Sn3GeSi8 [C2]
functional: r2SCAN
volume per atom: 23.6 Å³ per atom

RuCo2 [P-3m1], (0001) surface, 18.3 Å film
functional: LDA
remark: not the ground state
work function Φ: 5.28 eV

Cs2AgAuO2 [Fmmm]
functional: PBE+D3(BJ)
formation energy referenced to the I4/mmm phases of CsAuO and CsAgO: -8.033 meV/atom

HfZrC [Pmn21], (100) surface, 6.6 Å film
functional: r2SCAN
density of states within about 0.2 eV of the Fermi energy: 0.654 states/eV per atom

Cd8TeSe7 [P3m1]
functional: PET-MAD-S 1.6+D3(BJ) (machine-learned potential)
isotropic aggregate VS: 1.565 km/s
θD from elastic constants: 170.8 K

Zr2Ta5C7 [P-1], neutral Zr-on-Ta antisite (site 3 of 3), 28-atom cell, from the pure elements
functional: PBEsol
energy of formation: -0.51 eV

2H-molybdenum disulphide [P63/mmc], neutral sulfur interstitial, cell size N_atoms = 24
functional: PBE+D3(BJ)
maximum host-atom displacement: 0.961 Å

Cu3AgO2 [R-3m]
functional: PBE
theoretical max. energy gap near EF: 0.710 eV
theoretical highest occupied to lowest unoccupied eigenvalue gap: 0.710 eV

IrRu [Pmmn]
functional: MACE-MPA-0 (machine-learned potential)
volume per atom: 14.1 Å³ per atom

MoWS2Se2 [Pm], free-standing 2D crystal, 1L
functional: PBE
E_vac − E_CBM: 3.87 eV

VTiSi4 [F222], (110) facet, 4.0 Å thick film
functional: AM05
density of states within about 0.2 eV of the Fermi energy: 0.673 states/eV per atom

Cd2SeTe [P3m1]
functional: PET-OMAD-S (machine-learned potential)
formation energy per atom: -0.45 eV per atom